Simulation summary

Calculations on gaseous FeCpMe(CO)2 with PBE0-D3(BJ) yield a smallest Fe-C interatomic distance, central atom to ligand of 1.739 Å, a d_max(Fe-C), center to ligand of 2.100 Å, an IAO net atomic charge on the central iron atom of 0.70 e and a QTAIM charge on the central Fe of 0.81 e.

With transition-state theory on ωB97M-V//r2SCAN+rVV10, we obtain for triisobutylaluminium adsorbed on a-SiO2 with a surface OH coverage of 4.1 per nm² (1.45 nm² supercell) (remark: not checked against measurements; one patch of a glass that a learned potential made; the slab has a lower form) an Arrhenius activation energy for molecular desorption (250 °C) of 1.43 eV, a log10 of the molecular desorption rate constant in s⁻¹ at 150 °C of 2.5, a log10 of the molecular desorption rate constant in s⁻¹ at 250 °C of 5.8, a log10 of the molecular desorption rate constant in s⁻¹ at 350 °C of 7.9 and a log10 of the molecular desorption rate constant in s⁻¹ at 450 °C of 9.5.

With harmonic transition-state theory on optB88-vdW//rev-vdW-DF2, we obtain for the surface dissociation step Al(C2H5)3Cl* + * → Al(C2H5)3* + Cl* on Al/Ni-terminated NiAl(110) (remark: the same calculation in rev-vdW-DF2 missed its lab check on barriers; only an estimate, as no saddle converged) a log10(kf/s⁻¹) at 200 °C of 9.2, a log10(kf/s⁻¹) at 300 °C of 10.0, a log10(kf/s⁻¹) at 400 °C of 10.6 and a log10(k_rev/s⁻¹) at 300 °C, per site at unit coverages of 9.6.

With DD-PBE0 + transition-state theory with r2SCAN prefactors, we obtain for interstitial H in amorphous In-Ga-Zn-O with an In:Ga:Zn atomic ratio of 5:1:6 (162-atom supercell, sample 5) (remark: a learned potential made the glass; the activation energy is too high, to judge by measurements) an Ea(D) of the defect (q = +1, 100–400 °C) of 1.05 eV and an Arrhenius pre-exponential of the diffusivity as log10(D0 in cm²/s), q = +1, T = 100–400 °C of -1.5.

With r2SCAN+rVV10, we obtain for the reaction Si-O + HBr → Si-Br + H-O of one molecule with one Si-O bond in glassy Si2N2O (one bond chosen as representative, 1.63 Å long, coordination 2 O + 2 N at the attacked Si and 2 Si at the leaving O, angle at that O 135°) (remark: a learned potential made the glass; the highest of 2 saddles) a ZPE of the transition state minus that of the free gas and the empty glass of 0.01 eV.

With DFT-r2SCAN, we obtain for an O atom (bonded to 1 In, 1 Ga and 1 Zn at 1.82 to 2.05 Å) in non-crystalline In–Ga–Zn oxide with [In]:[Ga]:[Zn] = 1:1:2 (defect-free, melt-quenched sample 6) (remark: such values missed their lab check; a learned potential made the glass; the sign means little, as η is near 1) a nuclear quadrupole coupling constant C_Q of ¹⁷O of 4.85 MHz and an asymmetry parameter of the nuclear quadrupole interaction of 0.94.

With DFT-r2SCAN, we obtain for an Ir dopant on a Ga site in monoclinic IGZO in P2/m, #10 (ordered cation arrangement, most stable geometry at each charge q) (remark: the supercell may bias an open shell's anisotropy; not checked against measurements) a dE_f/dε for biaxial strain in the (001) plane, tension positive, q = 0 of -81 meV/% and a strain coefficient of the formation energy for uniaxial stress along [100], tension positive, charge state q = 0 of 12 meV/%.

With DFT-r2SCAN, we obtain for B substituting for Si at the coincidence interface of C54 TiSi2(001) with Si-terminated 3C-SiC(111) (one solute atom per 0.59 nm², matched at 3:7 surface cells, rotated by 10.7°, SiC strained by 1.6% and 1%, with a the shortest axis and c the longest) (remark: not checked against measurements; an idealized interface, with no sites tried inside the SiC) a free-surface segregation energy (substitutional, bulk TiSi2 reference, solute on the TiSi2 fracture face, negative = binding) of -1.91 eV.